1. BiSbTe3 (Cm), Cm order with 48% unlike pairs: PBE+D3(BJ) relative energy vs. the Cm ordering with 41% heteroatomic pairs 1.211 meV atom⁻¹